compound & symmetry & system & method & remark & result \\
\hline
Ag$_3$Al$_2$GaSe$_6$ & P31m & - & mTASK & - & calculated E$_{gap}$ 1.75 eV \\
Na$_2$O$_6$SiTe & R3 & - & DFT-PBEsol & - & K$_0$ 93 GPa \\
BaIr & R$\bar{3}$m & at a pressure of 6 GPa & DFT-r2SCAN & doubtful & average DOS within approximately ±0.2 eV of the Fermi level 0.707 states/eV per atom \\
Al$_5$InSb$_6$ & C222 & - & DFT-r2SCAN & - & lowest optical phonon frequency at Γ (imaginary shown as negative) 53.89 1/cm; Tr(κ$_L$)/3 at 300 K 22.80 W m-1 K-1; isotropic average of the lattice thermal conductivity tensor at 300 K in the absence of isotopic disorder 23.17 W m-1 K-1 \\
PtS$_4$Se$_2$Ti$_2$ & C2/m & - & DFT-r2SCAN & doubtful: it includes the strain energy of another functional's geometry & formation energy per atom -1.10 eV/atom \\
CaZnSi & I41md & - & SevenNet-l3i5 (machine-learned potential) & - & volume per atom 21.6 A^3/atom \\
H$_2$MoSr$_2$ & Fmmm & - & DFT-r2SCAN & - & net magnetic moment μ 0.89 μB/atom \\
boron nitride & F$\bar{4}$3m & +1% equibiaxial strain in (111), other strain components zero & GFN1-xTB (tight binding) & - & strain energy 3.828 meV per atom; mean in-plane stress (negative in compression) 10.18 GPa \\